| Formula | Space group | Case | Functional | Remark | Change in the relaxed work of separation per Zr atom (its segregation energy from the crystal to the new surface, negative if it embrittles) [eV] | Relative change in the relaxed work of separation (from the pure crystal's) [%] | Relaxed work of separation (both faces together) [J/m²] |
|---|---|---|---|---|---|---|---|
| CoSi2 | Fm-3m, cubic | cleavage along a (111) plane doped with Zr at Co sites, fluorite (C1) structure, 2.05 Zr atoms/nm², i.e. 1 per 4 primitive cells of the cleavage plane, no net charge in the cell, fracture between atomic planes separated by 1.53 Å, both surfaces terminated by Si | r2SCAN | not checked against measurements | -2.05 | -20.0 | 2.69 |